Calculated properties

Task: estimate the HSE06 result for AlCa2CuO4 in No. 123.
Answer: theoretical smallest direct gap 3.35 eV

Task: estimate the r2SCAN result for the (100) surface of Al2BN3 in Cmc21.
Answer: ionization potential (IP) 6.26 eV

Q: What does r2SCAN+rVV10 give for ordered Mg0.75Zn0.25Sc2Se4 in No. 10?
A: The shear modulus μ is 38 GPa and the Young's modulus E is 93 GPa.

Q: What does r2SCAN give for Ca2Li3N4P in No. 11?
A: The r2SCAN electronic dielectric constant is 4.63.

Q: What does r2SCAN+rVV10 give for NiP2S6Zn in No. 9?
A: The K0 is 38 GPa.

Q: What does r2SCAN+rVV10 give for La2Sb2Se3Sr in No. 129?
A: The mean atomic volume is 28.4 Å3/atom.

Q: What does HSE06 give for Cs2MgSnSe4 in I-42m?
A: The theoretical smallest direct gap is 2.89 eV.

Q: What does HSE06 give for CsCaSiTe3 in P-31m?
A: The theoretical band gap is 2.69 eV.

Q: What does r2SCAN give for Al2Hf2Ir3LiOs2SiZr in No. 44?
A: The shear modulus μ is 109 GPa and the Young's modulus E is 279 GPa.

Q: What does PBEsol give for MgOsSi2Sr2 in No. 129?
A: The mean atomic volume is 23.4 Å3/atom.

Task: estimate the r2SCAN result for a (110)-oriented BHg2Pd6 surface in No. 225.
Answer: work function φ 4.36 eV

Q: What does r2SCAN+rVV10 give for Ac2SbP in P63/mmc?
A: The density ρ is 7.15 g cm⁻³, the energy above the lowest-energy combination of other phases is 94 meV per atom and the E_coh per atom is 5.02 eV atom⁻¹.